Simulation summary

Y2Cu2In (P4/mbm, tetragonal), DFT-r2SCAN optimised crystal structure by GGA-PBEsol -> specific Sharvin conductance, (001) plane 0.621 ×10¹⁵ S/m², specific Sharvin conductance, (100) plane 0.459 ×10¹⁵ S/m², specific Sharvin conductance, (110) plane 0.444 ×10¹⁵ S/m², specific Sharvin conductance, (101) plane 0.643 ×10¹⁵ S/m², specific Sharvin conductance, (111) plane 0.631 ×10¹⁵ S/m²